[PBEsol+DMFT] BaMnAs2O8 (space group C2/m): largest long-lived d-shell local moment in the paramagnetic state = 2.947 μB, max. instantaneous d moment = 3.141 μB
[WC] monoclinic Ca2Ge3O8 (space group C2/m): computed smallest valence-to-conduction band gap at the same k-point = 3.484 eV
[DFT (r2SCAN)] YPt2B2C (space group I4/mmm): computed E_gap = 0.00 eV; vs measured: band gap 0 eV (LuNi2B2C type, a metal, no gap)
[MACE-MPA-0 (machine-learned potential)] monoclinic ZrPd2NiSi4 (space group Pm): softest optical mode frequency at q = 0 (negative if unstable) = 86.30 cm⁻¹
[optPBE-vdW] CsKMg2BiSb (space group Aem2): hole conductivity effective mass (directional harmonic mean) = 0.461 m_e
[r2SCAN+rVV10] trigonal Zr2TiS2Se4 (space group P3m1): unit-cell edge length a = 3.678 angstrom, c-axis lattice parameter = 18.08 angstrom, ρ = 4.783 g cm⁻³, nearest-neighbor distance averaged over all atoms = 2.592 angstrom
[DFT-PBEsol] Yb4P2O (space group I4/mmm) (remark: 4f levels left out): hole conductivity effective mass (directional harmonic mean) = 0.448 m_e, G_Hill = 54.10 GPa, VRH Young's modulus = 131.6 GPa, elastic tensor component C11 = 189.2 GPa, elastic tensor component C12 = 17.78 GPa
[hybrid DFT (HSE06)] tetragonal Cs2MoBr5I (space group I4mm): magnetization M = 0.22 μB per atom
[rev-vdW-DF2] rhombohedral Sb3Se4 (space group R-3m), uniaxial strain ε = -2.4% along [11-20]: V/N = 27.1 Å³ per atom
[MACE-MPA-0 (machine-learned potential)] Cr8Co (space group I4/mmm): elastic tensor component C44 = 99.81 GPa, Hill-averaged Poisson ratio = 0.246, polycrystalline P-wave velocity = 6.537 km/s, S-wave velocity of the polycrystalline material = 3.796 km/s, elastic Debye temperature θD = 553.1 K
[N12] MgTiRh4Zn2 (space group P4/mmm), P4/mmm order with 100% unlike pairs: DOS within ~0.4 eV of EF = 0.431 states/eV per atom
[DFT-PBEsol] hexagonal Ag3Sn (space group P63/mmc), under biaxial strain of +1.6% in the (10-10) plane: strain-induced change in total energy = 3.145 meV/atom, direction-averaged in-plane stress σip (positive for tension) = 1.727 GPa